Simulation summary

| Crystal | Theory | Interfacial separation [angstrom] |
|---|---|---|
| Be(0001) coating on MgF2(101) | r2SCAN+rVV10 | 2.35 |